Crystal & Space group & Case & Functional & Remark & Result \\
\hline
lonsdaleite (carbon) & P6₃/mmc, hexagonal & (0001) facet, slab thickness 12.5 Å, H-passivated & PBE+D3 & - & VBM depth below vacuum 3.07 eV \\
InGaSbBi & R3m & (11-20) surface, 4.5 Å film & DFT (PBEsol) & - & conduction band minimum below the vacuum level 3.77 eV \\
(112̄0) CoPtSi₄ surface & R3̄m, rhombohedral & 3.9 Å thin film & DFT (r2SCAN) & - & density of states within about 0.2 eV of the Fermi energy 0.387 states/eV per atom \\
ordered Cd₀.₅Hg₀.₅ZnPBr₀.₅Cl₀.₅ & Cm, monoclinic & - & PET-OMAD-S (machine-learned potential) & - & arithmetic mean of the Voigt and Reuss shear moduli 13.68 GPa; Young's modulus E in the Hill approximation 36.28 GPa; highest Γ-point phonon frequency of the simulation cell 383.2 cm⁻¹; mixing energy relative to CdHgZn₂P₂Br₂ and CdHgZn₂P₂Cl₂ in the Pmm2 structure 0.924 meV/atom; νH 0.326; longitudinal wave speed cL in a polycrystal 3.212 km s⁻¹ \\
ordered In₀.₇₅Ga₀.₂₅N & Pm, monoclinic & neutral indium on the gallium site, 32-site supercell, all Δμ = 0 relative to the elemental phases & optB88-vdW & doubtful: it includes the strain energy of another functional's geometry & formation enthalpy 1.02 eV \\
zinc metastannate (ZnSnO₃) & C2/m, monoclinic & (100) facet, 6.3 Å thin film & RPBE & - & VBM depth below vacuum 6.06 eV \\
rock-salt hafnium nitride & Fm3̄m, cubic & carbon at the nitrogen position, 1 of 16 replaced & PET-MAD-S 1.6 (machine-learned potential) & - & substitution energy 1.07 eV \\
CdHg₅Mg₃S₁₂Zn₃ & P31m, trigonal & - & HSE06@PBE & - & computed largest spacing between adjacent energy levels near the Fermi level 1.783 eV; computed HOMO-LUMO gap 1.783 eV \\
AlGa₅Sb₆ & P3m1, trigonal & neutral antimony vacancy defect (site 1 of 6), supercell of 36 atoms & DFT (PBE) & - & average outward relaxation of the first-neighbor shell around the defect -0.298 Å; maximum host-atom displacement 0.942 Å \\
trigonal GST-147 & - & bismuth at the tellurium position (site 3 of 4), 1 of 21 replaced & DFT (LDA) & doubtful: it includes the strain energy of another functional's geometry & substitution energy 0.83 eV \\
Hf₂S₄SeTeZr & Cm, monoclinic & - & PBE+D3(BJ) & doubtful & direction-averaged optical dielectric constant 12.15; directionally averaged long-wavelength refractive index 3.486 \\
Mo₃NaS₃ & P6₃/m, hexagonal & silver at the sodium position, 1 of 4 replaced & DFT (PBE) & doubtful & substitution energy 2.41 eV \\
ordered GeTe₀.₅Se₀.₅ & - & freestanding sheet & revPBE & doubtful: it includes the strain energy of another functional's geometry & enthalpy of formation -0.13 eV atom⁻¹ \\
(112̄0) CdSeSnTe surface & R3m, rhombohedral & 8.5 Å thin film & DFT (r2SCAN) & - & VBM depth below vacuum 4.63 eV \\
CdMnTe2 & P3m1 & (11-20) surface, 9.0 Å film & hybrid DFT (HSE06) & not the ground state & maximum local spin moment 4.505 μ_B \\
C₂Cs₂Pt & P3̄m1, trigonal & - & DFT (r2SCAN) & doubtful: it includes the strain energy of another functional's geometry & enthalpy of formation -0.22 eV atom⁻¹ \\